Simulation summary

[rev-vdW-DF2] α-cristobalite SiO2(101) surface with 4.9 single silanol groups per nm², band of the bend of OH bonded to Ga and Si (one mode per cell) at the reacting site after the step O-H* + GaMe3 → O-GaMe2* + CH4, 1.6 nm² cell (remark: not checked against measurements; the product may have lower forms): infrared intensity (per cell, field normal to the surface) = 55 km/mol